DFT results

Bi adatom at a close-packed Nb(110) step
functional: transition-state theory on r2SCAN+rVV10 with PBEsol's prefactor
remark: this method missed its lab check on barriers; the program warned about an electronic state; the slab's magnetism may be an artefact; the prefactor is assumed, and may be tenfold off
single-path rate of adatom descent at the step via atomic exchange at 25 °C: 2.4 s⁻¹
single-path rate of adatom descent at the step via atomic exchange at 100 °C: 540 s⁻¹
single-path rate of adatom descent at the step via atomic exchange at 250 °C: 250000 s⁻¹
single-path rate of adatom descent at the step via atomic exchange at 400 °C: 7.7e+06 s⁻¹